Compound & Symmetry & Case & Theory & Remark & Result \\
\hline
Ba3Al2Se6 & C2/c & (001) surface, ending in Ba over Se, from the bulk band edges & HSE & - & EA 1.95 eV \\
Y10IrAl3 & P63/mmc & (10-10) surface, ending in 2 Y over Y & r²SCAN & - & work function 2.71 eV \\
AlN (aluminium nitride) & - & complex formed by magnesium at the aluminum position and a missing aluminum atom (Mg_Al–v_Al) & HSE & Mg_Al–v_Al can rearrange into a lower defect; v_Al can rearrange into a lower defect & pairing energy for Fermi energy at mid-gap (energy cost of separating the pair) -0.69 eV; pairing energy for neutral defects (energy cost of separating the pair) 0.83 eV \\
magnesium niobium nitride Mg₂NbN₃ & C2/c & missing niobium atom (v_Nb), defect formation energy minimized over growth conditions & r2SCAN with HSE06 band edges & further charges may be stable & formation energy with the Fermi level at midgap 6.00 eV \\
Rb3GePSe7 & P-1 & F on Se's site, site 2i at 0.46 0.08 0.28 & HSE & - & (+/0) charge transition level above the VBM 1.50 eV; (+/0) charge transition level below the CBM 1.00 eV; (0/-) charge transition level above the VBM 2.11 eV; (0/-) charge transition level below the CBM 0.39 eV \\
strontium calcium telluride Sr₅CaTe₆ & C2/m & (010)-oriented surface, outermost layer Sr₂Te₂, subsurface SrCaTe₂ & r2SCAN+rVV10 & - & vertical relaxation of surface tellurium (negative towards the centre of the slab) 0.06 Å; vertical relaxation of surface strontium (negative towards the centre of the slab) -0.20 Å \\
NaHSO₄ (sodium bisulphate) & P2₁/c & neutral missing sodium atom (v_Na), Na-rich growth conditions & r²SCAN & - & unrelaxed formation energy E_f 6.35 eV; variation of the total magnetic moment 1 μB \\
Rb4Mg3H10 & Cmce & Co on Mg's site, site 4a at 0 0 0 & HSE & further charges may be stable & (3+/+) charge transition level above the VBM 0.69 eV; (3+/+) charge transition level below the CBM 3.77 eV; (+/0) charge transition level above the VBM 3.12 eV; (+/0) charge transition level below the CBM 1.35 eV; (0/-) charge transition level above the VBM 3.55 eV; (0/-) charge transition level below the CBM 0.92 eV \\